r2SCAN meta-GGA run on rhombohedral MgRh4Zn2Sn [#166] finished: avg. Bader charge (Mg) = 1.61 e, avg. Bader charge (Rh) = -0.80 e, avg. Bader charge (Zn) = 0.39 e, avg. Bader charge (Sn) = 0.81 e
r2SCAN+rVV10 shifted to the HSE06 gap run on C4H9NO2 [C2/c] finished: direct absorption onset at α = 1 μm⁻¹ = 6.98 eV, computed energy difference ΔE (absorption onset minus band gap) = 0.20 eV, direct absorption onset at α = 10 μm⁻¹ = 7.78 eV, direct contribution to the absorption coefficient at 589 nm = 0.00 per μm, maximum theoretical PV efficiency for a 0.5-micrometer-thick absorber (direct absorption only) = 0.0 %
r2SCAN meta-GGA run on orthorhombic GaAl5 [#65] finished: imaginary dielectric function ε_2 (interband only) at 0.5 eV = 191, imaginary dielectric function ε_2 (interband only) at 0.75 eV = 80, imaginary dielectric function ε_2 (interband only) at 1 eV = 36, imaginary dielectric function ε_2 (interband only) at 1.25 eV = 22, imaginary dielectric function ε_2 (interband only) at 1.5 eV = 25, imaginary dielectric function ε_2 (interband only) at 2 eV = 32
r2SCAN meta-GGA run on monoclinic Ba5Ag5Zn2 [#12] finished: V_zz(Zn) = 4.56 ×10²¹ V/m², Zn-site field-gradient asymmetry parameter = 0.28, magnitude of C_Q(Zn) = 13.5 MHz, highest pure quadrupole resonance frequency of zinc = 3.98 MHz